DFT results

PBEsol run on AuBr, Se substituting for Br in a sheet, 1 in 18 finished: unit-cell parameter a = 5.866 Å, cell parameter along the b axis = 5.760 Å, vertical distance between the top and bottom atoms = 4.225 Å, mean dopant–neighbour distance over the 2 closest atoms = 2.379 Å, relative change in area per atom = 0.046 %
PBEsol run on TaW₂ (Fmmm, #69) finished: unit-cell parameter a = 3.179 Å, cell parameter along the b axis = 4.537 Å, unit-cell parameter c = 13.49 Å, ρ = 18.73 g cm⁻³, average nearest-neighbour interatomic distance = 2.725 Å, shortest interatomic contact = 2.702 Å
r2SCAN run on AsGa₂InP₂ (Cc, #9) finished: mh* (harmonic average over directions) = 0.191 m_0, mixing energy relative to Ga₃AsP₂ and In₃AsP₂ in the Cc structure = 17.64 meV per atom
PBE run on (0001) dirhodium trioxide surface (R3̄c, #167), film 6.9 angstroms in thickness finished: ionization potential (IP) = 4.9 eV